rMS-RPBEl run on intermetallic Fe5Sn7 (I4mm), In at the Sn position (site 1 of 3), 1 out of 21 finished: density of states within about 0.4 eV of the Fermi level = 0.604 states/eV per atom, spin polarisation near the Fermi level = -18.81 %, net spin moment of the cell = 33.96 μB, largest spin moment on one atom = 2.473 μB
hybrid DFT (HSE06) run on Cd4SSe3 (P3m1), Ag at the Cd position (site 3 of 8), 1 out of 24 (remark: doubtful: it includes the strain energy of another functional's geometry) finished: substitution energy = 2.18 eV
SevenNet-0 (machine-learned potential) run on InCuGa2O4 (P-6m2) finished: bulk modulus = 118 GPa
DFT (PBEsol) run on Sr3FeN3 (P63/m), Y substituting for Sr, 1 in 12 finished: density of states within about 0.4 eV of the Fermi level = 0.441 states/eV per atom, spin polarisation near the Fermi level = 4.10 %, net spin moment of the cell = 0.534 μB, largest spin moment on one atom = 1.791 μB
DFT (PBEsol) run on zinc metasilicate ilmenite finished: energy of formation = -2.26 eV/atom; vs measured: ZnSiO3 (phase not stated): formation enthalpy -294.6 kcal/mol (298 K)
r²SCAN+rVV10 run on intermetallic FeCo2Ni4 (R3m) finished: density of states within about 0.4 eV of the Fermi level = 0.939 states/eV per atom, spin polarisation near the Fermi level = -70.95 %, largest spin moment on one atom = 2.881 μB
hybrid DFT (HSE06) run on Cd3ZnS3Se(010) slab (Cm), 4.1 Å thick finished: mean distance to the nearest neighbour = 2.380 Å, distance between the film's outermost nuclei = 2.756 Å, shortest distance between two atoms = 2.260 Å
DFT (r2SCAN) run on Co2PtNi2 (R-3m), (10-11) surface, 6.7 Å film finished: density of states within about 0.2 eV of the Fermi level = 0.966 states/eV per atom, spin polarisation near the Fermi level = -66.32 %, largest spin moment on one atom = 2.157 μB
DFT (PBEsol) run on hafnium zirconium tantalum sulfide (HfZrTaS6), Br at the S position (next to 1 Hf and 2 Zr) in a sheet, 1 out of 18 (remark: doubtful: this method may have relaxed the cell to another structure than the given one) finished: density of states within about 0.4 eV of the Fermi level = 0.401 states/eV per atom
hybrid DFT (HSE06) run on CeNbO4 (C2/c), (010) surface, 5.6 Å film (remark: doubtful) finished: electron affinity = 2.21 eV
HISS+SOC run on AlSiTe (R-3m), two-dimensional (2D) nanosheet, 2L finished: electron affinity = 3.30 eV
MACE-MPA-0 (machine-learned potential) run on lanthanum aluminum oxide (La6Al2O) (Fm-3m), neutral La self-interstitial, 36-atom simulation cell, with respect to the elemental phases finished: defect formation energy = 1.45 eV
DFT (r2SCAN) run on intermetallic SrCaAg3 (Cmcm) finished: energy of formation = -0.28 eV/atom
DFT (r2SCAN) run on HfSn2S3Se3, two-dimensional (2D) nanosheet (remark: doubtful) finished: electron affinity = 5.50 eV
HSE06+D3(BJ) run on OsOF3 (Cmcm), two-dimensional (2D) nanosheet, 2L finished: theoretical band gap = 0.00 eV
PBEsol+DMFT run on La4MnOS6 (P63mc), N at the O position, 1 out of 4 (remark: not the ground state) finished: largest lasting moment of a d shell in the paramagnet = 4.683 μB, largest instantaneous moment of a d shell = 4.720 μB
hybrid DFT (HSE06) run on intermetallic Ru2ZnAl3(101) slab (P4/mmm), 8.7 Å thick finished: density of states within about 0.2 eV of the Fermi level = 0.289 states/eV per atom
hybrid DFT (HSE06) run on Ga3NPSb (P3m1), (11-20) surface, 3.7 Å film finished: electron affinity = 3.28 eV
MEAM (force field) run on intermetallic PdNi (C2/m) finished: bulk modulus = 188 GPa
hybrid DFT (HSE06) run on cesium thallium fluoride (CsTlF2) (C2/m), (001)-oriented surface, 10.8 Å thick finished: mean distance to the nearest neighbour = 2.464 Å, distance between the film's outermost nuclei = 10.89 Å, shortest distance between two atoms = 2.265 Å
HSE12s run on intermetallic TiRuRhIn (F-43m) finished: density of states within about 0.4 eV of the Fermi level = 0.147 states/eV per atom
HSEsol run on Ca3Ni7SiGe (R3m) finished: volume = 14.5 Å³/atom
hybrid DFT (HSE06) run on intermetallic Nb3Ir (Pm-3n), Ge at the Ir position, 1 out of 8 finished: substitution energy = 1.01 eV
PET-OMAD-S+D3(BJ) (machine-learned potential) run on Mo2Se3Te, neutral Te vacancy in a sheet, 36-atom cell, from the pure elements finished: defect formation energy = 2.01 eV